Simulation summary

According to r²SCAN+rVV10, the (0001) facet of Ce1 Ni3 (P6$_{3}$/mmc, hexagonal) (spin polarisation off) has a γ$_{surf}$ of 1.62 J/m^2.

At the r²SCAN+U level, LiAlO2 (I-42d) shows a heat of formation of -3.01 eV per atom. In experiments on LiAlO2 (phase not stated), the formation enthalpy is -1188.7 kJ/mol, or -3.0799 eV/atom (298 K).

At the r²SCAN+U level, Cu2MoO6 (P42/mnm) shows a net magnetization of 0.00 μB per atom.

According to DFT-r2SCAN, bismuth orthoborate (P2$_{1}$/c, monoclinic) has a ρ of 6.19 g/cm^3, an energy relative to the most stable decomposition products of 44 meV per atom and an E$_{coh}$ of 5.34 eV per atom.

At the DFT-r2SCAN level, the (001) facet of Cu1 H1 Ni1 (P4/nmm, tetragonal) (remark: on (001), next to Ni) shows a H$_{2}$ dissociation barrier starting from the gas-phase molecule at the r2SCAN level of 0.52 eV, a r2SCAN TS energy for H$_{2}$ dissociation relative to the gas-phase molecule and clean surface of 0.52 eV and a final-state energy for H$_{2}$ dissociation onto adjacent sites (r2SCAN) of 0.13 eV.

According to r²SCAN+U, scaled to measurement, strontium zinc oxide (Pnma, orthorhombic) has an E$_{em}$(Mn²⁺) from r²SCAN+U of 2.20 eV.

According to DFT-HSE06, Bi7 Cu1 In4 O28 Re1 Ta3 (P1, triclinic) has a theoretical smallest direct gap of 1.66 eV and a ρ of 8.35 g/cm^3.

At the DFT-r2SCAN level, Mn2Fe3Sb4 (P42/m) shows a net magnetization of 1.62 μB per atom.

At the r²SCAN+U level, Co2ScAl3O8 (P4332) shows a heat of formation of -2.90 eV per atom.

At the r²SCAN+rVV10 level, Ga1 K1 Zn4 (P-6m2, hexagonal) shows a ρ of 5.46 g/cm^3, an E$_{coh}$ of 1.76 eV per atom and a density of states at the Fermi energy of 0.364 per eV per atom.

At the DFT-HSE06 level, O3 Sr2 (I4$_{1}$/amd, tetragonal) shows a V/N of 15.3 Å³/atom.

At the r²SCAN+U+rVV10 level, the (001) facet of iron(II) nitrate (C2/c, monoclinic) shows a γ$_{surf}$ of 0.30 J/m^2.

At the r²SCAN+U+rVV10 level, titanium tetrafluoride (I4$_{1}$/a, tetragonal) shows an incompressibility of 29 GPa.

According to DFT-r2SCAN, B5 N3 O3 (P-62m, hexagonal) has a heat of formation of -1.89 eV per atom.

At the DFT-r2SCAN level, BaLuHO2 (P31) shows a ρ of 7.31 g/cm^3, an energy relative to the most stable decomposition products of 23 meV per atom and an E$_{coh}$ of 5.55 eV per atom.

At the DFT-r2SCAN level, Y4ON3 (I4/mmm) shows a V/N of 14.4 Å³/atom.